Calculated properties

[BLYP] niobium nitride (110) (I41md), slab thickness = 6.1 Å (remark: doubtful: it includes the strain energy of another functional's geometry): surface energy = 2.22 J/m2
[DFT-PBE] Pb1 S2 Ta1 (11-20) (P63/mmc), slab thickness = 5.1 Å: surface energy = 0.97 J/m2
[PET-OMat-S (machine-learned potential)] S1 Se1 Zn2 (10-10) (P63mc), slab thickness = 13.4 Å: surface energy = 0.40 J/m2
[PET-OMat-S (machine-learned potential)] In2AlP2As (P3m1), (11-20) surface, 4.2 Å film: surface energy = 0.50 J/m2
[DFT-PBE] Al2 In1 Sb3 (11-20) (P3m1), slab thickness = 4.5 Å: surface energy = 0.37 J/m2
[PET-OMAD-S (machine-learned potential)] ScAlN2 (R3m), (11-20) surface, 6.6 Å film: surface energy = 1.53 J/m2
[PBE+D3] Ge2N2O (Cmc21), (010) surface, 11.7 Å film (remark: doubtful: it includes the strain energy of another functional's geometry): surface energy = 1.61 J/m2
[DFT-PBE] Ir1 Ni1 Si2 (010) (Pmc21), slab thickness = 6.0 Å: surface energy = 2.63 J/m2
[MACE-MPA-0 (machine-learned potential)] L12 Fe3Ge (111), slab thickness = 10.5 Å: surface energy = 1.62 J/m2
[DFT (LDA)] dhcp aluminum (0001), slab thickness = 7.1 Å (remark: doubtful: it includes the strain energy of another functional's geometry): surface energy = 0.95 J/m2 [observed: Al (Fm-3m): mean surface energy = 0.98 J/m² (solid-vapor surface)]
[DFT-PBEsol] Fe1 Ni2 Pt1 (110) (Imma), slab thickness = 8.5 Å: surface energy = 2.08 J/m2
[PET-OMat-S (machine-learned potential)] D023-ZrGa3 (100) (I4/mmm), slab thickness = 4.0 Å: surface energy = 1.23 J/m2
[DFT-PBEsol] D023 hafnium trialuminide (100) (I4/mmm), slab thickness = 10.0 Å (remark: doubtful: it includes the strain energy of another functional's geometry): surface energy = 1.94 J/m2
[SevenNet-0 (machine-learned potential)] hexagonal WSi2 (P6422), (0001) surface, 11.1 Å film: surface energy = 1.10 J/m2
[DFT-PBE] B1 C1 Ti2 (100) (P21/m), slab thickness = 13.1 Å (remark: doubtful: it includes the strain energy of another functional's geometry): surface energy = 1.56 J/m2
[DFT-PBE] niobium phosphide (110) (I41md), slab thickness = 4.7 Å: surface energy = 1.99 J/m2
[DFT-r2SCAN] α-aluminum hydride (11-20), slab thickness = 11.0 Å (remark: doubtful: it includes the strain energy of another functional's geometry): surface energy = 0.71 J/m2
[DFT-PBEsol] Co1 Mn1 (11-20) (P-6m2), slab thickness = 4.9 Å (remark: doubtful): surface energy = 3.73 J/m2
[optB88-vdW] Ir1 Si1 Ta1 (010) (Pnma), slab thickness = 5.7 Å (remark: doubtful: it includes the strain energy of another functional's geometry): surface energy = 2.93 J/m2
[DFT-PBEsol] Al1 Cu1 Ni1 (100) (I4mm), slab thickness = 5.9 Å (remark: doubtful: it includes the strain energy of another functional's geometry): surface energy = 2.11 J/m2
[DFT-r2SCAN] cadmium antimonide (001) (Pbca), slab thickness = 12.8 Å (remark: doubtful: it includes the strain energy of another functional's geometry): surface energy = 0.35 J/m2
[DFT (LDA)] quaternary Heusler RuFeCoSi (110), slab thickness = 6.0 Å: surface energy = 2.48 J/m2
[DFT-r2SCAN] silica (010) (Pna21), slab thickness = 14.2 Å: surface energy = 2.16 J/m2 [observed: SiO2 (amorphous): mean surface energy = 0.259 J/m² (296 K, heat of solution)]
[DFT-r2SCAN] B1 P1 Ta2 (11-20) (R-3m), slab thickness = 5.0 Å: surface energy = 2.58 J/m2